First-principles data

Calculations on substitutional O on the N site (ON) in monoclinic ordered In0.125Al0.875N [Cm] (an ordered alloy, on the 4b site with 3 Al + 1 In neighbours at a mean 1.92 Å, with chemical potentials relative to the elements of -3.47 eV for O and -0.2 eV for N) with r2SCAN with HSE06 band edges (remark: not checked against measurements) yield a defect formation energy ΔHD,q (q = +1, EF = EV) of -1.74 eV, a defect formation energy ΔHD,q (q = -1, EF = EV) of 6.87 eV and a formation energy with the Fermi level at midgap of 0.53 eV.
Calculations on the Cl interstitial (Cl_{i}) in MgO (at the chemical-potential limit giving the lowest formation energy, Δμ(Cl) = -1.2 eV (elemental reference)) with r2SCAN with HSE06 band edges (remark: a lower state may be missing; not checked against measurements) yield a defect formation energy ΔHD,q (q = 0, EF = EV) of 9.53 eV and a defect formation energy ΔHD,q (q = -1, EF = EV) of 13.90 eV.
With r2SCAN+rVV10 with HSE06 band edges + a hydrogenic model with r2SCAN's band mass, we obtain for substitutional Si on the Sb site (SiSb) in GaSb (dopant-favourable growth limit, (Δμ_Si, Δμ_Sb) = (0, -0.42) eV with respect to the elements) (remark: an unsure finite-size correction; not checked against measurements) a defect formation energy ΔHD,q (q = 0, EF = EV) of 0.53 eV.
Calculations on a Gd atom occupying a Ge lattice site in cristobalite-like GeSe2 [#122] (with chemical potentials relative to the elements of 0 eV for Gd and 0 eV for Ge) with r2SCAN+rVV10 with HSE06 band edges (remark: not converged with the cell's size; the guest's 4f shell is frozen; not checked against measurements) yield a defect formation energy ΔHD,q (q = +1, EF = EV) of -2.75 eV, a defect formation energy ΔHD,q (q = -1, EF = EV) of -1.59 eV and a formation energy with the Fermi level at midgap of -2.78 eV.
Calculations on substitutional C on the Al site (CAl) in monoclinic ordered Ga0.125Al0.875N [Cm] (ordered alloy, 4b site with 4 N nearest neighbors at an average distance of 1.89 Å, under the growth conditions most favorable for the defect, Δμ_C = 0 eV and Δμ_Al = -2.23 eV relative to the elemental phases) with r2SCAN with HSE06 band edges (remark: not checked against measurements) yield a defect formation energy ΔHD,q (q = +1, EF = EV) of 2.10 eV, a defect formation energy ΔHD,q (q = 0, EF = EV) of 5.78 eV, a defect formation energy ΔHD,q (q = -1, EF = EV) of 9.92 eV and a formation energy with the Fermi level at midgap of 4.72 eV.
Calculations on Re on Zr's site in ZrO2 [Pca21] (in the growth that favours it most, with chemical potentials relative to the elements of 0 eV for Re and -6.26 eV for Zr) with r2SCAN with HSE06 band edges (remark: not checked against measurements) yield a defect formation energy ΔHD,q (q = -3, EF = EV) of 14.80 eV and a formation energy with the Fermi level at midgap of 1.12 eV.
Calculations on a substitutional H impurity (HSi) in Si (dopant-favourable growth limit, (Δμ_H, Δμ_Si) = (-0.71, 0) eV with respect to the elements) with r2SCAN with HSE06 band edges (remark: not converged with the cell's size; not checked against measurements) yield a defect formation energy ΔHD,q (q = +1, EF = EV) of 3.75 eV.
Calculations on substitutional P on the As site (PAs) in monoclinic As2Se3 [C2/m] (4i Wyckoff site, 3 Se neighbours, mean distance 2.47 Å, most favourable growth conditions, Δμ_P = -0.14 eV and Δμ_As = -0.28 eV relative to the elemental phases) with r2SCAN+rVV10 with HSE06 band edges (remark: not checked against measurements) yield a defect formation energy ΔHD,q (q = 0, EF = EV) of 0.20 eV, a defect formation energy ΔHD,q (q = -2, EF = EV) of 1.99 eV, a defect formation energy ΔHD,q (q = -3, EF = EV) of 3.48 eV, a defect formation energy ΔHD,q (q = -4, EF = EV) of 3.90 eV and a formation energy with the Fermi level at midgap of 0.20 eV.
Calculations on substitutional Ga on the C site (GaC) in 3C-SiC [F-43m] (μi = μi(pure element) for every species) with DFT-HSE06 (remark: not checked against measurements) yield a defect formation energy ΔHD,q (q = -1, EF = EV) of 8.30 eV.
With r2SCAN+rVV10 with HSE06 band edges + a hydrogenic model with r2SCAN's band mass, we obtain for substitutional Sn on the In site (SnIn) in cubic ordered In0.75Al0.25As [P-43m] (ordered alloy, under the most favorable growth conditions for the defect, Δμ_Sn = -0.18 eV and Δμ_In = -0.72 eV relative to the elemental phases) (remark: not checked against measurements) a defect formation energy ΔHD,q (q = 0, EF = EV) of 0.38 eV.
Calculations on Si on Be's site in wurtzite BeO [P63mc] (in the growth that favours it most, with chemical potentials relative to the elements of 0 eV for Si and -1.37 eV for Be) with r2SCAN with HSE06 band edges (remark: not converged with the cell's size; an unsure finite-size correction; not checked against measurements) yield a defect formation energy ΔHD,q (q = -4, EF = EV) of 39.32 eV.
Calculations on the H interstitial (H_{i}) in tetragonal BaTiO3 [P4mm] (at the chemical-potential limit giving the lowest formation energy, Δμ(H) = -0.71 eV (elemental reference)) with r2SCAN with HSE06 band edges + a hydrogenic model with r2SCAN's band mass (remark: the perfect host is probably unstable at 0 K; a lower state may be missing; not checked against measurements) yield a defect formation energy ΔHD,q (q = 0, EF = EV) of 1.90 eV.